Computed values

HISS run on N vacancy close to the GaN(0001)/Al2SiO5 interface, 1.5 Å into the GaN from interface 1, the Ga face, (0001), of GaN against Al2SiO5, total charge +2, reaction: H in the N vacancy → the vacancy + H on a nearby anion (remark: one path at one site in one model; not checked against measurements) finished: forward barrier = 2.44 eV, reverse barrier = 1.48 eV, reaction energy (final less initial state) = 0.96 eV
HISS run on a regular Si-Si bond near the interface of SiO2 on Si0.75Ge0.25(001) strained to Si, 1.6 Å into the Si0.75Ge0.25 from interface 1, total charge 0, reaction: Si-Si + HF → Si-F + H-Si (remark: one path at one site in one model; not checked against measurements) finished: forward barrier = 2.26 eV